| formula | case | functional | remark | result |
|---|---|---|---|---|
| amorphous oxide of In and Zn in the atomic ratio 1:1 | O atom (bonded to 1 In and 3 Zn; 2.99 Å from the defect) at an O vacancy holding one H (charge +1; as H on metal; the missing O was bonded to 1 In and 2 Zn; nearest metals Zn at 1.7 Å, Zn at 1.9 Å, In at 2.2 Å, Zn at 3.3 Å and Zn at 3.5 Å) | LAK on r2SCAN geometries | such values missed their lab check; a learned potential made the glass | nuclear quadrupole coupling constant C_Q of ¹⁷O -2.10 MHz |
| amorphous In-Ga oxide (In:Ga = 3:1) | O atom (bonded to 3 In; 2.62 Å from the defect) at an O vacancy (charge 0; the missing O was bonded to 2 In and 2 Ga; nearest metals Ga at 1.7 Å, In at 2.3 Å, Ga at 2.4 Å, In at 2.5 Å and Ga at 3.5 Å) | r2SCAN meta-GGA | such values missed their lab check; a learned potential made the glass; the structure isn't a minimum in HSE06; it may ionize in a larger cell | nuclear quadrupole coupling constant C_Q of ¹⁷O 4.59 MHz; quadrupolar asymmetry parameter η_Q 0.29 |
| amorphous In-Ga oxide (In:Ga = 1:2) | O atom (bonded to 3 Ga at 1.82 to 1.92 Å), defect-free, quenched sample 5 | r2SCAN meta-GGA | such values missed their lab check; a learned potential made the glass | nuclear quadrupole coupling constant C_Q of ¹⁷O 5.07 MHz; quadrupolar asymmetry parameter η_Q 0.43 |
| amorphous oxide of Ga and Zn in the atomic ratio 5:1 | O atom (bonded to 3 Ga; 3.94 Å from the defect) at an O vacancy holding two H (charge 0; as two H on metals; the missing O was bonded to 3 Ga; nearest metals Ga at 1.7 Å, Ga at 1.9 Å, Ga at 2.0 Å, Ga at 3.2 Å and Zn at 3.2 Å) | LAK on r2SCAN geometries | such values missed their lab check; a learned potential made the glass; includes a lasting rearrangement of the glass | nuclear quadrupole coupling constant C_Q of ¹⁷O 4.40 MHz |
| amorphous In-Ga oxide (In:Ga = 2:1) | O atom (bonded to 1 In and 2 Ga; 3.05 Å from the defect) at interstitial H (charge -1; as a hydroxyl; nearest metals Ga at 2.5 Å, In at 2.7 Å, In at 2.8 Å, In at 3.0 Å and In at 3.1 Å) | HSE06 on r2SCAN geometries | such values missed their lab check; a learned potential made the glass; it may ionize in a larger cell; metals trap two of the electrons, and in HSE06 such forms are almost never as stable as charge +1; includes a lasting rearrangement of the glass | nuclear quadrupole coupling constant C_Q of ¹⁷O 6.06 MHz |
| amorphous oxide of In and Zn in the atomic ratio 5:1 | O atom (bonded to 3 In and 1 Zn; 2.85 Å from the defect) at an O vacancy holding two H (charge 0; as two H on metals; the missing O was bonded to 2 In and 1 Zn; nearest metals Zn at 1.9 Å, In at 2.2 Å, In at 2.4 Å, Zn at 3.2 Å and In at 3.4 Å) | r2SCAN meta-GGA | such values missed their lab check; a learned potential made the glass; the structure isn't a minimum in HSE06 | nuclear quadrupole coupling constant C_Q of ¹⁷O 1.45 MHz; quadrupolar asymmetry parameter η_Q 0.83 |
| amorphous indium gallium zinc oxide with an atomic ratio of In:Ga:Zn = 2:3:1 | O atom (neighbours Zn at 2.01 Å (which has 3 O), In at 2.12 Å (5 O), In at 2.15 Å (6 O), In at 2.30 Å (6 O); 2.71 Å from the defect) at an O vacancy (charge 0; the missing O was bonded to 2 In, 1 Ga and 1 Zn; nearest metals Zn at 1.6 Å, Ga at 1.7 Å, In at 2.4 Å, In at 2.6 Å and In at 3.5 Å) | HSE06 on r2SCAN geometries | such values missed their lab check; a learned potential made the glass | nuclear quadrupole coupling constant C_Q of ¹⁷O 2.66 MHz; quadrupolar asymmetry parameter η_Q 0.71 |
| amorphous In-Zn oxide (In:Zn = 1:5) | O atom (bonded to 1 In and 3 Zn; 3.76 Å from the defect) at interstitial H (charge -1; as a hydroxyl; nearest metals Zn at 2.3 Å, Zn at 2.3 Å, Zn at 2.5 Å, Zn at 2.5 Å and In at 2.6 Å) | HSE06 on r2SCAN geometries | such values missed their lab check; a learned potential made the glass; it may ionize in a larger cell; metals trap two of the electrons, and in HSE06 such forms are almost never as stable as charge +1 | nuclear quadrupole coupling constant C_Q of ¹⁷O -3.41 MHz |